Calculated properties

- additional tantalum atom in the amorphous Ru$_{50}$Ti$_{50}$ matrix, relaxed from the largest voids, site-averaged: DFT-r2SCAN (remark: a learned potential made the glass) Bader charge of Ta (at the easiest hop's saddle) 0.53 e, Bader volume of Ta (at the easiest hop's saddle) 17.1 Å³, magnetic moment of Ta (at the easiest hop's saddle) 0 μB, distance from Ta to its nearest atom (at the easiest hop's saddle) 2.48 Å
- clean Ta(110), surface Ta atom (bonded to 10 Ta, and to Cl and Si of the adsorbate; 0.1 Å above the adsorbate-free surface's top heavy atom; Ta-Ta 2.82 to 3.39 Å, Ta-adsorbate Cl 2.64 Å, Ta-adsorbate Si 2.79 Å) beside reacted SiCl4 (split into ClSi (on Ta) and 3 × Cl (on Ta)), coverage 0.81 × 10¹⁴ cm⁻²: r2SCAN on r2SCAN+rVV10 geometries (remark: other products may be lower) Bader charge of Ta (ground state) 0.33 e, Bader charge of Ta (with the core hole, counting its charge) -0.40 e